* O3Sr2Zn (#44): GGA-PBEsol GH 44.61 GPa, Hill Young's modulus EH 115.5 GPa, Poisson's ratio (Voigt–Reuss–Hill average) 0.294, polycrystalline P-wave velocity 5.326 km/s, vt (polycrystal) 2.877 km/s, Debye temperature from elastic constants 389.2 K
* GeNa2SnZn2 (#187): r²SCAN GH 18.67 GPa, Hill Young's modulus EH 46.35 GPa, elastic stiffness c11 106.5 GPa, elastic stiffness c12 25.93 GPa, elastic stiffness c13 25.20 GPa, elastic stiffness c33 18.37 GPa
* BaKNaSn (#216): PET-OMat-S (machine-learned potential) GH 8.47 GPa, Hill Young's modulus EH 21.82 GPa, elastic stiffness c11 27.29 GPa, elastic stiffness c12 12.09 GPa, elastic stiffness c44 9.11 GPa, Poisson's ratio (Voigt–Reuss–Hill average) 0.288
* MgNi2O3 (#12): PET-OMat-S (machine-learned potential) GH 95.34 GPa, Hill Young's modulus EH 240.5 GPa, Poisson's ratio (Voigt–Reuss–Hill average) 0.261, polycrystalline P-wave velocity 7.301 km/s, vt (polycrystal) 4.149 km/s, Debye temperature from elastic constants 648.9 K
* PdCuMg2 (P4/mmm): GGA-PBEsol GH 34.07 GPa, Hill Young's modulus EH 90.84 GPa, elastic stiffness c11 162.8 GPa, elastic stiffness c12 26.78 GPa, elastic stiffness c13 80.40 GPa, elastic stiffness c33 115.1 GPa
* CaGeZn (#129): PET-OMAD-S (machine-learned potential) GH 36.82 GPa, Hill Young's modulus EH 91.14 GPa, elastic stiffness c11 106.8 GPa, elastic stiffness c12 28.10 GPa, elastic stiffness c13 39.35 GPa, elastic stiffness c33 93.92 GPa
* La2S3 (#167): GGA-PBEsol GH 17.04 GPa, Hill Young's modulus EH 46.55 GPa, elastic stiffness c11 99.30 GPa, elastic stiffness c12 65.70 GPa, elastic stiffness c13 43.12 GPa
* CsInO2 (R3m): PET-OMAD-S+D3(BJ) (machine-learned potential) GH 39.56 GPa, Hill Young's modulus EH 104.3 GPa, elastic stiffness c11 189.2 GPa, elastic stiffness c12 74.55 GPa, elastic stiffness c13 37.42 GPa, elastic stiffness c33 187.3 GPa
* HfMoNiTi (#216): PET-OMat-S (machine-learned potential) GH 65.36 GPa, Hill Young's modulus EH 172.5 GPa, elastic stiffness c11 260.0 GPa, elastic stiffness c12 109.5 GPa, elastic stiffness c44 59.48 GPa, Poisson's ratio (Voigt–Reuss–Hill average) 0.320
* Al10MoNb (#149): PET-OMat-S (machine-learned potential) GH 90.24 GPa, Hill Young's modulus EH 212.8 GPa, elastic stiffness c11 211.7 GPa, elastic stiffness c12 47.40 GPa, elastic stiffness c13 62.41 GPa, elastic stiffness c33 228.5 GPa
* LiInC (F-43m): GGA-PBEsol GH 79.33 GPa, Hill Young's modulus EH 188.5 GPa, elastic stiffness c11 242.9 GPa, elastic stiffness c12 29.55 GPa, elastic stiffness c44 64.96 GPa
* C3SSe2Y6 (#12): SevenNet-l3i5 (machine-learned potential) GH 60.53 GPa, Hill Young's modulus EH 150.8 GPa, Γ-point frequency of the computational cell's topmost phonon branch 410.6 cm⁻¹, energy of mixing ΔE_mix (reference states: Y2CS and Y2CSe, both in space group R-3m) 6.994 meV per atom, Poisson's ratio (Voigt–Reuss–Hill average) 0.246, polycrystalline P-wave velocity 5.827 km/s
* AlAuHf (#216): GGA-PBEsol GH 63.84 GPa, Hill Young's modulus EH 165.6 GPa, elastic stiffness c11 202.8 GPa, elastic stiffness c12 102.9 GPa, elastic stiffness c44 75.22 GPa
* CoPtAl5 (Cm): MACE-MPA-0 (machine-learned potential) GH 40.22 GPa, Hill Young's modulus EH 108.4 GPa, Poisson's ratio (Voigt–Reuss–Hill average) 0.347, polycrystalline P-wave velocity 5.198 km/s, vt (polycrystal) 2.513 km/s, Debye temperature from elastic constants 345.0 K
* AgAlZr2 (#123): PET-OMAD-S (machine-learned potential) GH 45.28 GPa, Hill Young's modulus EH 118.2 GPa, elastic stiffness c11 134.2 GPa, elastic stiffness c12 83.36 GPa, elastic stiffness c13 82.98 GPa, elastic stiffness c33 145.6 GPa
* Al2As5Bi2In5 (#160): GGA-PBEsol GH 22.23 GPa, Hill Young's modulus EH 58.24 GPa, elastic stiffness c11 84.87 GPa, elastic stiffness c12 36.84 GPa, elastic stiffness c13 30.91 GPa, elastic stiffness c33 92.29 GPa